Simulation summary

With DFT (r2SCAN), we obtain for B20Co8Fe72 amorphous alloy (remark: a learned potential made the glass) a harmonic c_V at 500 K of 0.499 kJ/(kg K) and a harmonic c_V at 600 K of 0.508 kJ/(kg K). With r2SCAN+rVV10, we obtain for a-Zn0.8Hf0.2O1.2 (remark: a learned potential made the glass) a harmonic c_V at 500 K of 0.468 kJ/(kg K) and a harmonic c_V at 600 K of 0.480 kJ/(kg K). With r2SCAN+rVV10, we obtain for a-Ge16Se84 (remark: a learned potential made the glass) a harmonic c_V at 500 K of 0.314 kJ/(kg K) and a harmonic c_V at 600 K of 0.316 kJ/(kg K). With DFT (r2SCAN), we obtain for Ag15Cu15Mg70 amorphous alloy (remark: a learned potential made the glass) a harmonic c_V at 100 K of 0.361 kJ/(kg K), a harmonic c_V at 150 K of 0.458 kJ/(kg K), a harmonic c_V at 200 K of 0.506 kJ/(kg K), a harmonic c_V at 250 K of 0.531 kJ/(kg K), a harmonic c_V at 300 K of 0.546 kJ/(kg K) and a harmonic c_V at 400 K of 0.562 kJ/(kg K). Calculations on a-Ge8S32Te60 with r2SCAN+rVV10 (remark: a learned potential made the glass) yield a harmonic c_V at 100 K of 0.193 kJ/(kg K), a harmonic c_V at 150 K of 0.224 kJ/(kg K), a harmonic c_V at 200 K of 0.240 kJ/(kg K), a harmonic c_V at 250 K of 0.249 kJ/(kg K), a harmonic c_V at 300 K of 0.254 kJ/(kg K) and a harmonic c_V at 400 K of 0.260 kJ/(kg K). Calculations on a-Ge12Sb11Se5Te72 with r2SCAN+rVV10 (remark: a learned potential made the glass) yield a harmonic c_V at 100 K of 0.175 kJ/(kg K), a harmonic c_V at 150 K of 0.193 kJ/(kg K), a harmonic c_V at 200 K of 0.200 kJ/(kg K), a harmonic c_V at 250 K of 0.204 kJ/(kg K), a harmonic c_V at 300 K of 0.206 kJ/(kg K) and a harmonic c_V at 400 K of 0.208 kJ/(kg K). Calculations on amorphous Ge23As20In6S51 with r2SCAN+rVV10 (remark: a learned potential made the glass) yield a harmonic c_V at 500 K of 0.438 kJ/(kg K) and a harmonic c_V at 600 K of 0.443 kJ/(kg K). Calculations on amorphous Fe57B35Zr8 with DFT (r2SCAN) (remark: a learned potential made the glass) yield a harmonic c_V at 100 K of 0.218 kJ/(kg K), a harmonic c_V at 150 K of 0.322 kJ/(kg K), a harmonic c_V at 200 K of 0.391 kJ/(kg K), a harmonic c_V at 250 K of 0.439 kJ/(kg K), a harmonic c_V at 300 K of 0.472 kJ/(kg K) and a harmonic c_V at 400 K of 0.511 kJ/(kg K). With r2SCAN+rVV10, we obtain for a-As13Te87 (remark: a learned potential made the glass) a harmonic c_V at 500 K of 0.205 kJ/(kg K) and a harmonic c_V at 600 K of 0.205 kJ/(kg K). With DFT (r2SCAN), we obtain for Ni34Zr66 amorphous alloy (remark: a learned potential made the glass) a harmonic c_V at 100 K of 0.222 kJ/(kg K), a harmonic c_V at 150 K of 0.265 kJ/(kg K), a harmonic c_V at 200 K of 0.283 kJ/(kg K), a harmonic c_V at 250 K of 0.293 kJ/(kg K), a harmonic c_V at 300 K of 0.298 kJ/(kg K) and a harmonic c_V at 400 K of 0.304 kJ/(kg K). With r2SCAN+rVV10, we obtain for a-La0.61Al0.39OxNy (N/(N+O) = 0.15) (remark: a learned potential made the glass) a harmonic c_V at 100 K of 0.181 kJ/(kg K), a harmonic c_V at 150 K of 0.260 kJ/(kg K), a harmonic c_V at 200 K of 0.319 kJ/(kg K), a harmonic c_V at 250 K of 0.362 kJ/(kg K), a harmonic c_V at 300 K of 0.394 kJ/(kg K) and a harmonic c_V at 400 K of 0.435 kJ/(kg K). With r2SCAN+rVV10, we obtain for a-Sb55Se38Sn7 (remark: a learned potential made the glass) a harmonic c_V at 500 K of 0.234 kJ/(kg K) and a harmonic c_V at 600 K of 0.235 kJ/(kg K). Calculations on a-Hf0.62Ta0.38O2.19 with r2SCAN+rVV10 (remark: a learned potential made the glass) yield a harmonic c_V at 500 K of 0.329 kJ/(kg K) and a harmonic c_V at 600 K of 0.340 kJ/(kg K). Calculations on amorphous Co55B19P18Zr8 with DFT (r2SCAN) (remark: a learned potential made the glass) yield a harmonic c_V at 100 K of 0.214 kJ/(kg K), a harmonic c_V at 150 K of 0.311 kJ/(kg K), a harmonic c_V at 200 K of 0.374 kJ/(kg K), a harmonic c_V at 250 K of 0.415 kJ/(kg K), a harmonic c_V at 300 K of 0.442 kJ/(kg K) and a harmonic c_V at 400 K of 0.474 kJ/(kg K). Calculations on B30Co59Fe11 amorphous alloy with DFT (r2SCAN) (remark: a learned potential made the glass) yield a harmonic c_V at 500 K of 0.525 kJ/(kg K) and a harmonic c_V at 600 K of 0.537 kJ/(kg K). With r2SCAN+rVV10, we obtain for amorphous Ge23Sb18Te48Se11 (remark: a learned potential made the glass) a harmonic c_V at 500 K of 0.227 kJ/(kg K) and a harmonic c_V at 600 K of 0.228 kJ/(kg K). With r2SCAN+rVV10, we obtain for a-Si0.41B0.34Na0.25O1.455 (remark: a learned potential made the glass) a harmonic c_V at 100 K of 0.337 kJ/(kg K), a harmonic c_V at 150 K of 0.494 kJ/(kg K), a harmonic c_V at 200 K of 0.625 kJ/(kg K), a harmonic c_V at 250 K of 0.735 kJ/(kg K), a harmonic c_V at 300 K of 0.829 kJ/(kg K) and a harmonic c_V at 400 K of 0.975 kJ/(kg K). With r2SCAN+rVV10, we obtain for amorphous In50Si30W20 oxide (remark: a learned potential made the glass) a harmonic c_V at 500 K of 0.471 kJ/(kg K) and a harmonic c_V at 600 K of 0.491 kJ/(kg K). Calculations on a-Si0.83Ca0.17OxNy (N/(N+O) = 0.05) with r2SCAN+rVV10 (remark: a learned potential made the glass) yield a harmonic c_V at 500 K of 0.946 kJ/(kg K) and a harmonic c_V at 600 K of 1.00 kJ/(kg K). Calculations on B28Mo72 amorphous alloy with DFT (r2SCAN) (remark: a learned potential made the glass) yield a harmonic c_V at 500 K of 0.323 kJ/(kg K) and a harmonic c_V at 600 K of 0.329 kJ/(kg K). With r2SCAN+rVV10, we obtain for a-C0.46H0.32Si0.22 (2.333 g/cm3) (remark: a learned potential made the glass) a harmonic c_V at 100 K of 0.169 kJ/(kg K), a harmonic c_V at 150 K of 0.340 kJ/(kg K), a harmonic c_V at 200 K of 0.517 kJ/(kg K), a harmonic c_V at 250 K of 0.689 kJ/(kg K), a harmonic c_V at 300 K of 0.846 kJ/(kg K) and a harmonic c_V at 400 K of 1.10 kJ/(kg K). Calculations on a-Ga0.68In0.32O1.5 with r2SCAN+rVV10 (remark: a learned potential made the glass) yield a harmonic c_V at 500 K of 0.514 kJ/(kg K) and a harmonic c_V at 600 K of 0.531 kJ/(kg K). Calculations on a-In0.7Mg0.2Sn0.1O1.45 with r2SCAN+rVV10 (remark: a learned potential made the glass) yield a harmonic c_V at 500 K of 0.461 kJ/(kg K) and a harmonic c_V at 600 K of 0.474 kJ/(kg K). Calculations on a-As20Ge32Se28Te20 with r2SCAN+rVV10 (remark: a learned potential made the glass) yield a harmonic c_V at 100 K of 0.205 kJ/(kg K), a harmonic c_V at 150 K of 0.243 kJ/(kg K), a harmonic c_V at 200 K of 0.262 kJ/(kg K), a harmonic c_V at 250 K of 0.271 kJ/(kg K), a harmonic c_V at 300 K of 0.277 kJ/(kg K) and a harmonic c_V at 400 K of 0.283 kJ/(kg K). Calculations on amorphous As42Te58 with r2SCAN+rVV10 (remark: a learned potential made the glass) yield a harmonic c_V at 100 K of 0.185 kJ/(kg K), a harmonic c_V at 150 K of 0.210 kJ/(kg K), a harmonic c_V at 200 K of 0.220 kJ/(kg K), a harmonic c_V at 250 K of 0.226 kJ/(kg K), a harmonic c_V at 300 K of 0.229 kJ/(kg K) and a harmonic c_V at 400 K of 0.232 kJ/(kg K). Calculations on a-Zr0.36Hf0.26Nb0.23Y0.15O2.04 with r2SCAN+rVV10 (remark: a learned potential made the glass) yield a harmonic c_V at 100 K of 0.156 kJ/(kg K), a harmonic c_V at 150 K of 0.241 kJ/(kg K), a harmonic c_V at 200 K of 0.307 kJ/(kg K), a harmonic c_V at 250 K of 0.356 kJ/(kg K), a harmonic c_V at 300 K of 0.391 kJ/(kg K) and a harmonic c_V at 400 K of 0.436 kJ/(kg K). With r2SCAN+rVV10, we obtain for amorphous Sb18As8Te47Se27 (remark: a learned potential made the glass) a harmonic c_V at 100 K of 0.185 kJ/(kg K), a harmonic c_V at 150 K of 0.206 kJ/(kg K), a harmonic c_V at 200 K of 0.215 kJ/(kg K), a harmonic c_V at 250 K of 0.220 kJ/(kg K), a harmonic c_V at 300 K of 0.222 kJ/(kg K) and a harmonic c_V at 400 K of 0.225 kJ/(kg K). With r2SCAN+rVV10, we obtain for a-B0.45C0.37H0.18 (2.397 g/cm3) (remark: a learned potential made the glass; the glass is under strong stress) a harmonic c_V at 500 K of 1.64 kJ/(kg K) and a harmonic c_V at 600 K of 1.84 kJ/(kg K). Calculations on Mg16Ni61Si23 amorphous alloy with DFT (r2SCAN) (remark: a learned potential made the glass) yield a harmonic c_V at 100 K of 0.260 kJ/(kg K), a harmonic c_V at 150 K of 0.366 kJ/(kg K), a harmonic c_V at 200 K of 0.426 kJ/(kg K), a harmonic c_V at 250 K of 0.461 kJ/(kg K), a harmonic c_V at 300 K of 0.482 kJ/(kg K) and a harmonic c_V at 400 K of 0.506 kJ/(kg K). With r2SCAN+rVV10, we obtain for a-Si0.73Y0.27OxNy (N/(N+O) = 0.48) (remark: a learned potential made the glass) a harmonic c_V at 500 K of 0.752 kJ/(kg K) and a harmonic c_V at 600 K of 0.797 kJ/(kg K). Calculations on amorphous Sb12Ge11As6Te71 with r2SCAN+rVV10 (remark: a learned potential made the glass) yield a harmonic c_V at 100 K of 0.175 kJ/(kg K), a harmonic c_V at 150 K of 0.193 kJ/(kg K), a harmonic c_V at 200 K of 0.201 kJ/(kg K), a harmonic c_V at 250 K of 0.205 kJ/(kg K), a harmonic c_V at 300 K of 0.207 kJ/(kg K) and a harmonic c_V at 400 K of 0.209 kJ/(kg K). With DFT (r2SCAN), we obtain for Al27Ni18Zr55 amorphous alloy (remark: a learned potential made the glass) a harmonic c_V at 100 K of 0.225 kJ/(kg K), a harmonic c_V at 150 K of 0.286 kJ/(kg K), a harmonic c_V at 200 K of 0.316 kJ/(kg K), a harmonic c_V at 250 K of 0.332 kJ/(kg K), a harmonic c_V at 300 K of 0.342 kJ/(kg K) and a harmonic c_V at 400 K of 0.352 kJ/(kg K).